crystal	symmetry	case	functional	theoretical optical bandgap [eV]	lab value
chalcopyrite lithium indium ditelluride	-	at the r2SCAN+rVV10 geometry	r²SCAN+rVV10 with independent particles and HSE06's gap, where absorption reaches 1 per μm	2.39	band gap 1.5 eV (tetragonal, direct)
HgIn2Te4	I-42m	on the r2SCAN+rVV10 structure	r²SCAN+rVV10 with independent particles and G0W0's gap, where absorption reaches 1 per μm	1.40	band gap 0.9 eV (defect stannite, single crystal, 300 K, direct, E perpendicular to c, electroreflectance)